First-principles data

[r²SCAN-D4/SMD//B3LYP-D4] the aqueous cleavage of the Si-O bond of SiH(OSiH3)2-OSiH3 (a cluster model of hydrogen silsesquioxane) by HF2⁻, 3 further explicit waters, etchant at 1 mol/L, associative path (remark: this method missed its lab check): Gibbs energy of activation at 25 °C taken as the largest increase from the reactants or any preceding minimum = 45.2 kJ mol⁻¹, common logarithm of the transition-state theory (TST) rate per bond per second in 1 molar etchant at 25 °C = 4.9
[ωB97M-V/SMD//B3LYP-D4] aqueous-phase scission of the aluminum–arsenic bond in AlCl2(H2O)-AsH2 (a molecular model for AlAs) by H3PO4, 3 further explicit waters, etchant at 1 mol/L, a second alternative to the lowest path found, a path on which the metal first binds the new group (remark: this method missed its lab check; the metal has fewer neighbors than in many solids, so may react far more easily than its film; the metal may hold too few waters; ωB97M-V's barriers on metals are below measured ones): Gibbs energy of activation at 25 °C taken as the largest increase from the reactants or any preceding minimum = 22.5 kJ mol⁻¹
[PBE0-D3(BJ)/SMD//B3LYP-D4] cleavage of the Si–H bond in the Si(SiH3)3–H cluster model of silicon by F⁻ in aqueous solution, 4 extra explicit H2O, [etchant] = 1 M, direct, adduct-free alternative to the lowest pathway found (remark: this method missed its lab check): Gibbs energy of activation at 25 °C taken as the largest increase from the reactants or any preceding minimum = 132.8 kJ mol⁻¹
[r²SCAN-D4/SMD//B3LYP-D4] oxidative attack of H2O2 on the Si–Si bond of the SiGe model cluster SiF3-Si(SiH3)(GeH3)2 in aqueous solution, reactants plus 3 explicit H2O, etchant conc. 1 M, multistep oxidative route (remark: this method missed its lab check): Gibbs energy of activation at 25 °C taken as the largest increase from the reactants or any preceding minimum = 30.0 kJ mol⁻¹, common logarithm of the transition-state theory (TST) rate per bond per second in 1 molar etchant at 25 °C = 7.5